Compound  Space group  System  Method  Remark  Result
Cd8S5Te3  Cm, monoclinic  N at the S position (site 5 of 5), 1 in 10  BLYP  doubtful: it includes the strain energy of another functional's geometry  substitutional energy 3.26 eV
Pd6NiAg intermetallic  P4/mmm, tetragonal  neutral Pd-site vacancy (next to 4 Ni and 8 Pd), 32-atom cell  r2SCAN meta-GGA  -  avg. 1NN radial relaxation around the defect (+ outward, − inward) -0.067 angstrom; displacement d_max of the most displaced host atom 0.105 angstrom
As4S3Te3  -  sheet  DFT (PBEsol)  doubtful  electron affinity 5.03 eV
CuBi intermetallic  Pmma, orthorhombic  sheet, 1 layer  rVV10  -  work function 3.99 eV
Y3NiCu2Al3 intermetallic  P-62m, hexagonal  -  DFT (PBEsol)  -  density of states within about 0.2 eV of the Fermi energy 0.787 states/eV per atom
cesium silver gold iodide Cs6AgAu3I2  C2, monoclinic  -  WC  doubtful  electron effective mass m* 0.71 m0
BaGeMg4Si2  P4/mmm, tetragonal  neutral Ba-site vacancy, 32-atom cell, from the pure elements  DFT (PBEsol)  -  E_f 3.15 eV
Pb3S3SeSn(11-20) surface  R3m, rhombohedral  4.2 Å film  HISS+SOC  -  theoretical band-gap energy 1.99 eV
Ru2IrCo2 intermetallic  R3m, rhombohedral  Au at the Co position (next to 6 Co and 6 Ru), 25% Au  optB86b-vdW  doubtful  M_tot per cell 2.97 μB
Al8As4P3Sb  Pm, monoclinic  neutral P-site vacancy (site 2 of 3), 64-atom cell, from the pure elements  TM  doubtful: it includes the strain energy of another functional's geometry  E_f 3.77 eV
P2Se  P21/m, monoclinic  S at the Se position, 1 in 8  r2SCAN+rVV10  -  substitutional energy -0.25 eV
NaBiZr2O6  R3  Pb substituting for Bi, 1 in 4  r2SCAN+rVV10  -  M_tot per cell 1 μB; largest on-site spin moment 0.178 μB
iron niobium oxide Fe2Nb2O7  C2/m, monoclinic  -  PBEsol+DMFT  -  theoretical band-gap energy 1.59 eV
gold tin antimonide AuSnSb  P213, cubic  (001) surface plane, 13.3 Å film  TM  -  work function 4.33 eV
Cd8Se7Te  Pm, monoclinic  neutral native Se interstitial, 32-atom cell, from the pure elements  HSE06 hybrid DFT  -  E_f 1.45 eV
S6Se2Sn3Ti  C2, monoclinic  neutral S-site vacancy (site 1 of 3), 24-atom cell, from the pure elements  DFT (PBEsol)  -  E_f 0.99 eV
SrGa6  P4/mmm  Hg substituting for Ga (3-fold site), 1 in 24  MS-B86bl  -  density of states within about 0.4 eV of the Fermi energy 0.299 states/eV per atom
NbPt6Sn intermetallic  P4/mmm, tetragonal  neutral interstitial H, 32-atom cell  r2SCAN meta-GGA  -  density of states within about 0.4 eV of the Fermi energy 0.563 states/eV per atom
OSrTeZn(100) surface  Cmc21, orthorhombic  6.4 Å film  HISS  -  theoretical minimum direct energy gap 3.493 eV
Ti5MoZn4  P4/mmm  neutral Mo-on-Ti antisite (site 3 of 3), 40-atom cell  DFT (PBEsol)  -  density of states within about 0.4 eV of the Fermi energy 0.788 states/eV per atom
cobalt palladium silicide CoPdSi  P4/nmm, tetragonal  -  PET-OMat-S (machine-learned potential)  -  lowest ω_opt(Γ) (< 0 if imaginary) 112.4 cm⁻¹
BrFeO  P2/c, monoclinic  -  rVV10  -  largest on-site spin moment 3.454 μB
K2CuO2  -  (110) film, about 11 Å thick (on the ordered crystal's own axes), with Co for the outermost Cu  r2SCAN meta-GGA  -  ionization energy 4.03 eV
CuSn2S4  I41/amd  Zn substituting for Cu, 1 in 4  PET-MAD-S 1.6 (machine-learned potential)  -  substitutional energy -0.18 eV
cesium gallium selenide CsGaSe2  C2/c, monoclinic  Bi at the Se position, 1 in 16  sX-LDA  doubtful  theoretical largest energy gap near the Fermi level 1.183 eV
F6GeK2Mn  R-3, rhombohedral  -  r2SCAN meta-GGA  -  a 6.074 angstrom; c-axis length 14.55 angstrom
scandium iridium oxide ScIrO4  P21/c, monoclinic  (001) surface plane, 10.6 Å film  MS-PBEl  -  work function 5.39 eV
Sc3Rh4Cu intermetallic  R-3m, rhombohedral  -  PET-OMat-S (machine-learned potential)  without LO-TO splitting  maximum zone-center phonon frequency (no LO-TO splitting) 260 cm⁻¹
strontium tin fluoride SrSnF6  Fm-3m, cubic  (001) surface plane, 17.5 Å film  HSE06 hybrid DFT  -  ionization energy 10.72 eV
Zr3TiPd12 intermetallic  P-3m1, trigonal  -  rev-vdW-DF2  doubtful: it includes the strain energy of another functional's geometry  mixing enthalpy with respect to P63/mmc TiPd3 and P63/mmc ZrPd3 6.156 meV atom⁻¹
BaCa3Pd intermetallic  I4mm, tetragonal  neutral Ca-on-Ba antisite, 25-atom cell, from the pure elements  WC  -  E_f -0.05 eV
W2Pd3Pt3 intermetallic  C222, orthorhombic  -  SOGGA  -  E_form -0.20 eV/atom